formula; symmetry; method; result
Cr2Co21B6; Fm-3m; DFT (r2SCAN); "minimum cobalt–boron bond distance d_min 2.06 Å; first-neighbor distance r(Co–Co) 2.34 Å; minimum chromium–cobalt bond distance d_min 2.36 Å"
CeMgGeH; P4/nmm; DFT (r2SCAN); "minimum cerium–hydrogen bond distance d_min 2.40 Å; minimum magnesium–germanium bond distance d_min 2.75 Å"
C10H5BrO3; P-1; r2SCAN+rVV10; "minimum carbon–hydrogen bond distance d_min 1.08 Å; minimum carbon–oxygen bond distance d_min 1.22 Å; first-neighbor distance r(C–C) 1.36 Å; minimum carbon–bromine bond distance d_min 1.89 Å"
Tl3NpCl6; P2_1/c; r2SCAN+rVV10; "minimum neptunium–chlorine bond distance d_min 2.74 Å; minimum thallium–chlorine bond distance d_min 3.08 Å"
VMnAl; P4/nmm; DFT (r2SCAN); "minimum vanadium–manganese bond distance d_min 2.56 Å; minimum manganese–aluminum bond distance d_min 2.62 Å"
TiZn3; Pmmn; DFT (r2SCAN); "first-neighbor distance r(Zn–Zn) 2.54 Å; minimum titanium–zinc bond distance d_min 2.70 Å"
Sc3FeGa3Sn2; P-62m; DFT (r2SCAN); "minimum iron–gallium bond distance d_min 2.56 Å; minimum scandium–iron bond distance d_min 2.60 Å; minimum gallium–tin bond distance d_min 2.82 Å"
SrLaCuSbO6; Pc; r2SCAN+U; "minimum antimony–oxygen bond distance d_min 1.96 Å; minimum copper–oxygen bond distance d_min 1.99 Å; minimum lanthanum–oxygen bond distance d_min 2.39 Å; minimum strontium–oxygen bond distance d_min 2.46 Å"
CaAl2Si2; P6_3/mmc; DFT (r2SCAN); "minimum aluminum–silicon bond distance d_min 2.50 Å; minimum calcium–silicon bond distance d_min 3.06 Å"
Ba2LuPaO6; Fm-3m; DFT (r2SCAN); "minimum protactinium–oxygen bond distance d_min 2.17 Å; minimum lutetium–oxygen bond distance d_min 2.19 Å; minimum barium–oxygen bond distance d_min 3.08 Å"
K2H2Po; C2/c; r2SCAN+rVV10; "first-neighbor distance r(H–H) 0.75 Å; minimum potassium–hydrogen bond distance d_min 3.38 Å; minimum potassium–polonium bond distance d_min 3.58 Å"
CrMn2Co; Fm-3m; DFT (r2SCAN); "minimum chromium–manganese bond distance d_min 2.55 Å; minimum manganese–cobalt bond distance d_min 2.55 Å"